Computed values

PET-OMat-S (machine-learned potential) gives ScAl4Sb5 in I-4, tetragonal a formation enthalpy of -0.17 eV/atom. PBEsol predicts that HfZrCSb in P63mc, hexagonal has a formation enthalpy of -0.86 eV/atom. PBEsol predicts that Ga3PAsN in Imm2, orthorhombic has a formation enthalpy of -0.21 eV/atom. LDA gives ordered Pb2Te2Se0.5S0.5 in P2/m, monoclinic a formation enthalpy of -0.23 eV/atom.